DFT results

According to rVV10, Hf2TaVS8 (space group P3m1) has a density of states N(E) averaged over approximately EF ± 0.4 eV of 0.387 states/eV per atom, a degree of spin polarisation around EF of 47.79 % and a largest local spin magnetic moment μ_spin of 1.155 μB. At the DFT (r2SCAN) level, monoclinic TiNi5 (space group C2/m, No. 12) shows an E_form of -0.2 eV per atom. At the SCAN level, cubic TaIr (space group Pm-3m, No. 221) shows a reflectance R at λ = 589 nm of 75.17 %, a refractive index at a wavelength of 589 nm of 0.891, a k (589 nm) of 3.283, a refractive index at a wavelength of 193 nm of 2.207 and a k (193 nm) of 2.535. At the hybrid DFT (HSE06) level, orthorhombic Cs3RbOI2 (space group Immm, No. 71) (biaxially strained by +1% in the (001) plane) shows a lattice parameter a of 5.793 Å, a b lattice parameter of 5.965 Å, a c-axis lattice parameter of 19.04 Å, a ρ of 3.805 g/cm3, a mean distance to the closest neighbouring atom of 3.149 Å and a shortest Rb–neighbor distance in the first coordination shell of 2.897 Å.